crystal  case  functional  remark  Ni 2p3/2 BE shift from the substrate signal [eV]  initial-state contribution to the substrate-referenced nickel 2p3/2 binding-energy shift [eV]  final-state contribution to the Ni 2p3/2 core-level shift relative to the substrate peak [eV]
clean NiSi(010) (Pnma setting, b the shortest axis)  surface Ni atom (bonded to 4 Si; level with the surface's top heavy atom; one of 4 alike)  r2SCAN ΔSCF on r2SCAN+rVV10 geometries  its lab check passed, but had no case like this; the thin slab distorts; the surface is metastable, as it has a lower form  -0.84  -0.91  0.07